We ran LAK with a full core hole on r2SCAN geometries on an O atom (neighbours In at 2.11 Å (which has 5 O), In at 2.12 Å (6 O), In at 2.21 Å (5 O), In at 2.32 Å (6 O)) in amorphous 2:1:1 indium-gallium-zinc oxide (defect-free quenched configuration #4, spectral broadening 1 eV, measured ZnO peak used as the energy calibration standard) (remark: such values missed their lab check; a learned potential made the glass) and found that its oxygen K-edge photoabsorption onset (defined by σ reaching 0.25 Mb) is 531.51 eV, its O K-edge XAS centroid (528–548 eV) is 538.14 eV, its O K-edge XAS peak position (1st of 2 peaks) is 533.0 eV and its energy of the 2nd of 2 maxima in the oxygen K-edge X-ray absorption spectrum is 540.2 eV.

When a Zn atom (neighbours O at 1.95, 1.97 and 2.06 Å; nearest metal Zn at 2.70 Å; 1.8 Å from the defect) at an O vacancy (charge +1; the missing O was bonded to 1 Ga and 2 Zn; nearest metals Zn at 1.5 Å, Zn at 1.8 Å, Ga at 2.9 Å, Zn at 3.0 Å and Zn at 3.5 Å) in amorphous Ga-Zn oxide (Ga:Zn = 1:5) is calculated with HSE06 on r2SCAN geometries (remark: not checked against measurements; a learned potential made the glass; it may ionize in a larger cell; the isotropic part lacks core polarization; this form is never the stable one in HSE06), the contact hyperfine coupling to the Zn-67 nucleus is 179 MHz, the smallest-magnitude ⁶⁷Zn A-tensor principal component is 169 MHz, the principal value of A(⁶⁷Zn) with the second-largest magnitude is 179 MHz and the ⁶⁷Zn hyperfine coupling A_zz (largest-magnitude principal value) is 189 MHz.

We ran r2SCAN with spin–orbit coupling on InTaS2 in P-6m2 (relaxed using the r2SCAN functional) and found that its specific Sharvin conductance, (0001) plane is 0.208 ×10¹⁵ S/m², its specific Sharvin conductance, (10-10) plane is 0.381 ×10¹⁵ S/m², its specific Sharvin conductance, (11-20) plane is 0.378 ×10¹⁵ S/m² and its specific Sharvin conductance, (10-11) plane is 0.383 ×10¹⁵ S/m².

When a Ga atom (bonded to 6 O; 3.94 Å from the defect) at interstitial H (charge -1; as H on metal; nearest metals Ga at 1.7 Å, Ga at 1.8 Å, Ga at 2.6 Å, Ga at 3.2 Å and Ga at 3.4 Å) in amorphous Ga2O3 is calculated with r²SCAN (remark: not checked against measurements; a learned potential made the glass; usually not the lowest form at this charge; without the cell's charged background, about 0.2 eV higher per unit of positive charge; with the core hole its sign may differ), the initial-state Ga 1s core-level binding energy shift relative to the Ga average in the defect-free film is -0.52 eV and the initial-state ΔBE(Ga 1s) vs. the same atom without the defect is -0.17 eV.

When CH3N(C)CH on Ni(111) is calculated with optB88-vdW//rev-vdW-DF2 (remark: the same calculation in rev-vdW-DF2 missed its lab check), the formation energy relative to CH4(g), NH3(g) and H2(g) is 4.03 eV.

We ran LAK + Landauer transport on the asymmetric 46.4° grain boundary (12 -11 5)/(16 -3 -5) (Σ29) in fcc Ir (remark: the same calculation in r2SCAN missed its lab check) and found that its RA product is 0.629 fΩ m², its R̄ (incident from (12 -11 5) grain) is 54.6 %, its R̄ (incident from (16 -3 -5) grain) is 56.2 % and its Landauer–Büttiker conductance per unit area is 0.8809 ×10¹⁵ S/m².

We ran HSE06 on Al_Si in 4H-SiC (4H polytype, charge 0, spin 1/2, on the hexagonal site of Si, about C1 symmetry, nucleus: C with 3 Si at 1.85 to 1.86 Å and 1 Al at 2.01 Å, with the most spin) (remark: the cell is far too small for this state; sensitive to the k-mesh) and found that its atomic spin population (Voronoi partitioning) is 0.116 electrons, its s contribution to the site's PAW-sphere spin magnetisation is 0.003 electrons and its integrated p spin density inside the atomic PAW sphere is 0.068 electrons.

We ran one-shot HSE06 on r2SCAN+rVV10 orbitals and geometries on a free-standing (101) film of 5 cation layers cut from tetragonal (P42/nmc) ZrO2 (indexed on a 3.6 × 3.6 × 5.2 Å cell, with 1 × (3 O replaced by 2 N) on each face per 45 Å² cell) (remark: this method missed its lab check; it may have no barrier to the lower form; only metastable; the k-mesh can miss a band edge) and found that its ionisation potential from the bulk valence band maximum at the higher-vacuum-level face is 8.00 eV and its E_vac − E_VBM(bulk) on the side with the lower vacuum level is 7.65 eV.

When (benzene)(1,3-cyclohexadiene)ruthenium adsorbed on a full inhibitor layer of (dimethylamino)trimethylsilane (bound by SiMe3(NMe2) + H* → SiC3H9* + C2H7N; 2.8 per nm²) on amorphous SiO2 with 4.1 OH per nm² (1.45 nm² cell) is calculated with r2SCAN+rVV10 (remark: not checked against measurements; one patch of a glass that a learned potential made; the slab has a lower form), the ΔE_ads for the molecularly adsorbed state (negative = stable) is -0.64 eV.

We ran PW6B95-D3(BJ)//ωB97X-D3(BJ) on the gas-phase reaction Al(CH3)3 + Si(NH2)4 → Al(NHSi(NH2)3)(CH3)2 + CH4 (second reactant: a molecular model of an amino group; surface modeled: silicon nitride) (remark: not checked against measurements) and found that its activation enthalpy ΔH‡ at 298 K for the singlet pathway from isolated reactants is 10.9 kJ mol⁻¹.

When a hydroxyl's H at interstitial H (charge -1; with two electrons trapped on metals) in amorphous 4:1:1 indium-gallium-zinc oxide is calculated with r²SCAN (remark: such values missed their lab check, which had only other elements; a learned potential made the glass; some sites may ionize in a larger cell; some sites aren't minima in HSE06; some sites include a lasting rearrangement of the glass; most sites are probably less stable than at charge +1), the size of the quadrupole coupling C_Q of ²H (mean over the 4 sites where its O is bonded to 3 In) is 0.250 MHz and the ²H nuclear quadrupole coupling constant C_Q for H on O coordinated to 1 In and 1 Ga (mean absolute value, 3 sites) is 0.262 MHz.

We ran optB86b-vdW on r2SCAN geometries on Ge_i in MoSi2 in I4/mmm (remark: not checked against measurements; may not be converged with the cell's size; a lower, disordered structure isn't counted; it pushes an atom of Si off its site) and found that its solution energy of Ge relative to bulk Ge is 5.69 eV.

When the band of the bend of OH bonded to two Hf (the 2nd highest in wavenumber of 4 such; one mode per cell) at the reacting site after the step O-H* + SiMe3(NMe2) → O-SiMe3* + HNMe2 on hydroxylated m-HfO2(-111) (2.3 terminal OH and 2.3 μ-OH per nm²) (in-plane cell area of 1.3 nm²) is calculated with r2SCAN+rVV10 (remark: not checked against measurements; the product may have lower forms), the IR band intensity per simulation cell (electric field along the surface normal) is 11 km/mol.

We ran rev-vdW-DF2 on the reaction NiCp2* → Ni(cyclo[CCHCHCHCH])(Cp)* + H* on Ni-terminated δ-Ni2Si(100) (axes b < a < c) (remark: this method puts whole depositions too far uphill) and found that its ΔE of reaction with adsorbates at infinite separation is -2.35 eV.

We ran rev-vdW-DF2 on TiBr3/TiSi(210) (Si termination, lattice parameters b < c < a) (remark: this method missed its lab check on binding energies) and found that its ΔG_ads (harmonic approximation, 200 °C, 10 Pa) is -1.94 eV, its ΔG_ads (harmonic approximation, 300 °C, 10 Pa) is -1.66 eV and its ΔG_ads (harmonic approximation, 400 °C, 10 Pa) is -1.38 eV.

When monoclinic (P21/c) ZrO2 with Sc on 3.12% of the cation sites and Ta on 3.12% of the cation sites (stress-free, one quasi-random Zr30ScTaO64 cell) is calculated with PBEsol (remark: not checked against measurements), the total energy difference with respect to the polar Pca2_1 polymorph is -53.6 meV per formula unit.

When Ga_Be in wurtzite BeO (+1 charge state, excluding phonon scattering by free carriers, isotropic average) is calculated with PBEsol (partly with r2SCAN force constants) + T-matrix and Boltzmann transport (remark: the same calculation in r2SCAN missed its lab check on dopants that give free carriers; the defect's scattering is probably a little low), the defect concentration n_d that lowers κ_L by 10% at 300 K is 7e+18 per cm³ and the defect concentration n_d that lowers κ_L by 50% at 300 K is 9.4e+19 per cm³.

When the reaction [Fe(H2O)6]³⁺ + C2H4NO2⁻ ⇌ [Fe(C2H4NO2)(H2O)4]²⁺ + 2 H2O in aqueous solution (ligand, in any protonation state: acetohydroxamate) is calculated with ωB97M-V/C-PCM//B3LYP-D4 with no outer waters (remark: the same calculation in ωB97M-V/SMD missed its lab check), the log10 of the association constant at 25 °C is 41.3.

We ran HSE06-D3(BJ)//r2SCAN+rVV10 with a ωB97M-V cluster correction on the etch step (*Si)2(*SiF)Si• + NF3(g) → (*Si)2(*SiF)SiF + NF2(g) (the dangling bond taking F from NF3) on (2×1)-reconstructed Si(100) surface with each dimer atom capped by a single F (simulation cell of 1.18 nm²) (remark: not checked against measurements) and found that its energy change on adsorption of the intact reactant (negative if bound) is -0.13 eV, its energy of the separated products relative to the separated reactants is -3.22 eV, its relative energy of the adsorbed product state (separated reactants = 0) is -3.32 eV and its energy required to desorb the volatile reaction product is 0.11 eV.

When SiI3N(C(CH3)(NCH(CH3)2))(CH(CH3)2) on the silicon-terminated face of (111)-oriented CoSi2 is calculated with rev-vdW-DF2 (remark: a lower, chelated state may have been missed), the change in zero-point energy upon adsorption is -0.03 eV, the adsorbate net charge from Bader charge analysis is 0.03 e, the work-function difference between the surface with and without the adsorbate, one adsorbate per 1.49 nm² is -0.38 eV and the upper end of the adsorbate's harmonic vibrational spectrum is 3056 1/cm.

When Sc2RuIn in P4/mmm (averaged over orientations, single crystal with fully diffuse surfaces) is calculated with PBEsol + a Boltzmann size-effect model (remark: not checked against measurements; its bulk resistivity comes from a calculation that missed its lab check), the ρ_film (5 nm, 295 K) is 34.6 μΩ·cm, the ρ_film (10 nm, 295 K) is 24.6 μΩ·cm, the ρ_film (20 nm, 295 K) is 19.4 μΩ·cm and the ρ_film (50 nm, 295 K) is 16.3 μΩ·cm.

We ran ωB97M-V/C-PCM//B3LYP-D4 on Ge-H bond oxidation by H2O2 in water (SiGe cluster model GeH(SiH3)2-H) (+3 explicit H2O, 1 M etchant, 1-step oxidation) (remark: this method missed its lab check) and found that its ΔG of the reactant complex vs. separated reactants (25 °C) is 39.5 kJ mol⁻¹ and its free energy of the product complex with respect to the isolated reactants at 25 °C is -326.1 kJ mol⁻¹.

When the reaction Al(CH3)3Br(a) → Al(CH3)3(a) + Br(a) on Al-terminated γ-TiAl(110) is calculated with RPBE//rev-vdW-DF2 (remark: this method puts whole depositions too far uphill), the ΔE of reaction with adsorbates at infinite separation is -0.02 eV.

We ran r2SCAN + Landauer transport on Sn at the Σ9 (114)[1-10] symmetric tilt grain boundary in bcc Mo (substituting for Mo, 1.19 solute atoms per nm²) (remark: this method missed its lab check on pure metals' clean boundaries; may not be converged) and found that its solute-induced increase in specific grain boundary resistance is 0.011 fΩ m², its RA product is 0.902 fΩ m², its mean electron reflectivity is 52.6 % and its Landauer–Büttiker conductance per unit area is 0.5830 ×10¹⁵ S/m².

When Cu_Al in α-Al2O3 in R-3c (charge 0, spin 1, about C3 symmetry, nucleus: Al with 6 O at 1.84 to 1.98 Å, 3.24 Å from the atom with the most spin, mean of 3 alike) is calculated with PBEsol on HSE06 geometries, the aluminum-27 nuclear quadrupole coupling eQV_zz/h is 2.06 MHz and the atomic spin population (Voronoi partitioning) is 0.001 electrons.

When a C atom (in C8H10O2Ru; bonded to O and Ru; C-O 1.20 Å, C-Ru 1.84 Å) of the adsorbed product of the step Ru(dmbd)(CO)3 → Ru(dmbd)(CO)2* + CO* (dmbd = 2,3-dimethylbutadiene) on bare TiN(100) (coverage 0.86 per nm²) is calculated with RPBE ΔSCF on r2SCAN+rVV10 geometries (remark: its lab check passed, but had no case like this; the product may have lower forms), the C 1s core-level binding energy relative to E_F (calibrated against one experimental peak) is 285.58 eV.

We ran r²SCAN on interstitial O in loosely packed, low-density amorphous InGaZnO4 (4.75 g/cm³) (site hosting a peroxide (O₂²⁻) unit at defect charge 0, one O lying 2.17 and 2.25 Å from two In atoms, the other 2.09 Å from Zn and 2.16 Å from In) (remark: a learned potential made the glass; not checked against measurements, and a related check on crystals missed; one site in one model; includes a lasting rearrangement of the glass) and found that its (0/-2) transition level above the valence band is 0.73 eV.

When Ge:ZrO2 in the antipolar Pbca phase, 6.25 cation% Ge (epitaxially strained to the (111) plane of the polar phase at +1% biaxial strain, in its own lowest-energy orientation, single Zr30Ge2O64 SQS) is calculated with r2SCAN+rVV10 (remark: not checked against measurements), the smallest pseudocubic lattice constant is 5.054 Å, the intermediate pseudocubic lattice parameter is 5.103 Å and the pseudocubic long-axis length is 5.266 Å.

We ran HSE06-D3(BJ)//r2SCAN+rVV10 on the reaction In* + F* + Al(CH3)3(g) → In(CH3)* + AlF(CH3)2(g) at a top In atom (originally bonded to 3 O and 3 F) on fluorinated bixbyite In2O3(111) with 3.4 F/nm² (surface area of 1.78 nm² per cell) (remark: not checked against measurements; a state may be metastable) and found that its reaction energy of the ligand's uptake is -0.19 eV.

We ran LAK on MgCu2-type SrAl2 in Fd-3m (r2SCAN structure) and found that its specific Sharvin conductance, (001) plane is 0.583 ×10¹⁵ S/m², its specific Sharvin conductance, (110) plane is 0.559 ×10¹⁵ S/m² and its specific Sharvin conductance, (111) plane is 0.542 ×10¹⁵ S/m².

When H_i defect in amorphous Ga-Zn oxide, cation ratio Ga:Zn = 1:1 (charge state -1, H forms a hydroxyl on an O with two Zn neighbours (1.91, 1.99 Å), nearest other O 2.42 Å from H) is calculated with r²SCAN (remark: a learned potential made the glass; this method's wavenumbers just missed their lab check), the harmonic vibrational frequency of the O-H stretch is 3688 1/cm, the O–H distance is 0.969 Å and the Q_B(H) is 0.59 e.

When bis(ethylcyclopentadienyl)ruthenium adsorbed on a full inhibitor layer of 3-hexyne (bound by hexyne → C6H9* + ½ H2; 3.4 per nm²), less one molecule per cell, on W(110) (clean surface) (A = 1.48 nm² per cell) is calculated with rev-vdW-DF2//r2SCAN+rVV10 (remark: not checked against measurements), the ΔE_ads for the molecularly adsorbed state (negative = stable) is -0.77 eV.